Simulation summary

Cd₂Zn₃S₄Se (space group No. 44), (100) surface, 7.9 Å thick by r2SCAN+rVV10 → EA 3.87 eV
SrMg₂InSn (space group No. 107) by DFT-r2SCAN → length of lattice vector a 4.705 Å, unit-cell parameter c 12.63 Å, theoretical density 4.394 g cm⁻³, mean nearest-neighbour distance 3.024 Å, minimum interatomic distance 2.839 Å
TaRh₂ (space group No. 65), (010) surface, 17.9 Å thick by DFT-HSE06 (remark: doubtful: it includes the strain energy of another functional's geometry) → γ_surf 2.84 J/m²
Mg₃Pd₂Ag₃ (space group No. 189), neutral Ag vacancy defect (VAg), 24-atom host supercell by DFT (LDA) → DOS near EF (about ±0.4 eV) 0.324 states/eV per atom